| crystal | system | method | remark | result |
|---|---|---|---|---|
| fluorinated monoclinic HfO2(-111), with 18.3 F per nm², after adding 3.1 HF per nm² | one impact of a neutral 25 eV Ar atom, incident along the normal, on a line that passes 1.60 Å from F 2.5 Å below the top and 0.76 Å from F 3.6 Å below the top, slab at 0 K | r2SCAN molecular dynamics | the total energy wasn't well conserved; one trajectory, not a mean | kinetic energy of all atoms neither sputtered nor reflected at the end of the run (426 fs) 6.31 eV; potential-energy increase ΔE$_{p}$ in the final frame, at 426 fs 6.08 eV; final energy loss to the surrounding solid through damping after 426 fs 11.67 eV |
| (100)-oriented silicon with 10.2 × 10¹⁴ chlorine atoms/cm² added to its bare p(2×2) asymmetric-dimer surface | one impact of a neutral 25 eV Kr atom, incident along the normal, on a line that passes 1.55 Å from Cl 0.7 Å below the top and 1.81 Å from Cl 1.9 Å below the top, slab at 0 K | r2SCAN molecular dynamics | one trajectory, not a mean | kinetic energy of all atoms neither sputtered nor reflected at the end of the run (589 fs) 5.52 eV; potential-energy increase ΔE$_{p}$ in the final frame, at 589 fs 8.14 eV; final energy loss to the surrounding solid through damping after 589 fs 9.20 eV |
| clean (0001) surface of ruthenium | one impact of a neutral 50 eV Ar atom, incident along the normal, on a line that passes 1.49 Å from Ru at the top and 1.54 Å from Ru at the top, slab at 0 K | r2SCAN molecular dynamics | one trajectory, not a mean | kinetic energy of all atoms neither sputtered nor reflected at the end of the run (639 fs) 10.81 eV; potential-energy increase ΔE$_{p}$ in the final frame, at 639 fs 9.66 eV; final energy loss to the surrounding solid through damping after 639 fs 24.60 eV |
| amorphous SiO$_{2}$ functionalized with 2.1 trimethylsilyloxy and 2.1 OH groups per nm² | one impact of a neutral 50 eV Ar atom, incident along the normal, on a line that passes 1.65 Å from H 1.5 Å above the top and 0.92 Å from O 1.2 Å below the top, slab at 0 K | r2SCAN molecular dynamics | the total energy wasn't well conserved; the slab is thin for this impact; one trajectory, not a mean; a learned potential made the glass | kinetic energy of all atoms neither sputtered nor reflected at the end of the run (439 fs) 13.53 eV; potential-energy increase ΔE$_{p}$ in the final frame, at 439 fs 15.92 eV; final energy loss to the surrounding solid through damping after 439 fs 19.17 eV |
| clean amorphous Al$_{2}$O$_{3}$ surface | one impact of a neutral 15 eV Ar atom, incident along the normal, aimed at a point 0.1 Å from the middle of the widest gap between the top atoms, on a line that passes 0.60 Å from O 1.6 Å below the top and 1.78 Å from Al 1.7 Å below the top, slab at 0 K | r2SCAN molecular dynamics | one trajectory, not a mean; a learned potential made the glass | kinetic energy of all atoms neither sputtered nor reflected at the end of the run (252 fs) 4.11 eV; potential-energy increase ΔE$_{p}$ in the final frame, at 252 fs 4.57 eV; final energy loss to the surrounding solid through damping after 252 fs 3.99 eV |